Computed values

LaPdGaSi in Cmcm, orthorhombic | PBEsol | bulk modulus K 101 GPa
C12H10P2Te2 in P1, triclinic | rVV10 | mh* (harmonic average over directions) 0.968 m_e
Tl4O5Te in I4/m, tetragonal | MS1 | effective mass of electrons 0.35 m_e
YRuPt in Imma, orthorhombic | PET-OMat-S (machine-learned potential) | E_form -0.71 eV atom⁻¹
RhCo7 in Fm-3m, cubic | PBEsol | speed of sound (longitudinal, polycrystalline) 6.326 km/s | isotropic aggregate VS 3.443 km/s | Debye temperature (elastic) 515.5 K
WNi8 in I4/mmm, tetragonal | BEEF-vdW | E_form -0.06 eV atom⁻¹
Sn4Ge2S3Te3 in P2/m, monoclinic | r2SCAN | distance from sulfur to the closest atom in its first coordination shell 2.666 Å | largest S–ligand distance in the first coordination shell 3.291 Å
CoSc2O in R-3m, rhombohedral, -1% uniaxial strain parallel to [0001] | HSE06 | density of electronic states g(E) within roughly 0.2 eV on either side of the Fermi level 0.464 states/eV per atom | mean Fermi velocity ⟨vF⟩ 4.455 10⁵ m/s | strain energy Es 1.062 meV per atom | uniaxial stress (+ tensile, − compressive) -2.175 GPa
CoNi5 in P-62m, hexagonal | PBEsol | total magnetic moment per atom 0.82 μB/atom
Pb3STe2 in Immm, orthorhombic, +3% biaxial strain in (010), no Poisson relaxation | PBEsol | computed direct band gap 0.413 eV
Ta6CrOsRu4 in Immm, at 3 GPa | PET-OMAD-S (machine-learned potential) | volume 15.2 Å³ per atom
TiMoTaSe6 in P3m1, trigonal | PET-OMat-S (machine-learned potential) (remark: doubtful: it includes the strain energy of another functional's geometry) | E_form -0.76 eV atom⁻¹
MgSbTe2Br in C2/m, monoclinic | PBEsol | lowest q = 0 optical phonon frequency ν_opt (minus sign if imaginary) 35.67 cm-1 | average high-frequency dielectric constant 11.02 | polarization-averaged long-wavelength refractive index 3.319
C16H10ZnN4O2 in P-1, triclinic, pressurized to 3 GPa | rVV10 | mh* (harmonic average over directions) 1.909 m_e
YInC3N6 in Cm | r2SCAN | threshold energy for strong absorption (10 per micrometer) 3.472 eV | R at 589 nm 16.07 % | index of refraction n for 589 nm light 2.338 | imaginary refractive index (589 nm) 0.000 | index of refraction n for 193 nm light 2.328 | imaginary refractive index (193 nm) 1.406
L12 LaSn3 in Pm-3m, cubic | LDA | mean Fermi velocity ⟨vF⟩ 6.290 10⁵ m/s